Simulation summary

PBEsol gives substitutional Cu on the W site (CuW) in tetragonal strontium tungsten oxide (1 in 8) an energy of substitution of 12.85 eV.
mBEEF gives a neutral Ni vacancy (VNi) in NiNa2KO2 (I4/mmm, no. 139) (30-atom cell) an electronic density of states near the Fermi level (within about 0.4 eV) of 0.198 states/eV per atom, a spin polarization around the Fermi energy of -94.07 %, a total magnetic moment per cell of 5 Bohr magnetons and a highest spin magnetic moment among all atomic sites of 0.948 Bohr magnetons.
BEEF-vdW predicts that NbLaSi3 (P6_3/mmc, no. 194) has an electronic density of states near the Fermi level (within about 0.4 eV) of 0.438 states/eV per atom.
PBEsol predicts that a neutral Hf-on-Ti antisite defect (HfTi) in In3Ti2Hf3 (P6_3/mcm, no. 193) (32-atom cell) has an electronic density of states near the Fermi level (within about 0.4 eV) of 1.029 states/eV per atom.